{"compound": "WSbBi", "space_group": "Pmn21", "method": "PW91", "mean atomic volume [Å³ per atom]": 25.7}
{"compound": "Ti3HfCP3", "space_group": "R3m", "system": "-3% uniaxial strain along [0001]", "method": "revPBE", "electronic density of states near the Fermi level (within about 0.2 eV) [states/eV per atom]": 0.513, "strain energy per atom [meV/atom]": 7.231, "uniaxial normal stress (compression negative) [GPa]": -5.036}
{"compound": "PbSi3Ge4", "space_group": "P3m1", "method": "revPBE", "computed band gap [eV]": 0.00}
{"compound": "ordered W0.25Mo0.75SeTe", "space_group": "Pm", "method": "PBE", "average electron effective mass [m0]": 0.57}
{"compound": "MnCo", "space_group": "Pm-3m", "method": "PET-OMat-S (machine-learned potential)", "mean atomic volume [Å³ per atom]": 11.6}
{"compound": "2H-WTe2", "space_group": "P63/mmc", "experimental value": "WTe2 (orthorhombic, Pmn21): density 9.43 g/cm³ (298 K)", "method": "rev-vdW-DF2", "mass density [g/cc]": 9.540, "mean nearest-neighbour (NN) spacing [Å]": 2.737, "a-axis length [Å]": 3.536, "lattice constant c [Å]": 14.12, "mean distance between the tellurium site and the 3 closest atoms [Å]": 2.737}
{"compound": "SnSi3CGe3", "space_group": "Cm", "system": "+1% biaxial strain in the (100) plane", "method": "PET-OMat-S (machine-learned potential)", "mean atomic volume [Å³ per atom]": 20.5}
{"compound": "beta-Si3N4", "experimental value": "a = 7.607, c = 2.911 Å (β), density 3200 kg/m³ (β)", "method": "PBEsol", "a-axis length [Å]": 7.648, "lattice constant c [Å]": 2.919, "mass density [g/cc]": 3.151, "mean nearest-neighbour (NN) spacing [Å]": 1.741}
{"compound": "HfGeO4", "space_group": "Cmmm", "system": "+3.6% shear strain between [001] and [100]", "method": "MACE-MPA-0+D3(BJ) (machine-learned potential)", "remark": "without LO-TO splitting", "highest-frequency Γ mode without LO–TO splitting [cm-1]": 783}
{"compound": "Ga2S2Te", "space_group": "I41md", "system": "-1.2% biaxial strain in the (001) plane", "method": "PBEsol", "remark": "doubtful", "m_h* (harmonic average over directions) [m0]": 0.467}
{"compound": "SnWS2Se2", "space_group": "P2/m", "method": "rev-vdW-DF2", "mass density [g/cc]": 6.455, "mean nearest-neighbour (NN) spacing [Å]": 2.509, "a-axis length [Å]": 5.719, "length of lattice vector b [Å]": 3.483, "lattice constant c [Å]": 6.786, "lattice angle β of the conventional cell [deg]": 93.33}
{"compound": "ordered Sn0.5Ge0.5S", "system": "nanosheet", "method": "rev-vdW-DF2", "formation energy per atom [eV per atom]": -0.42}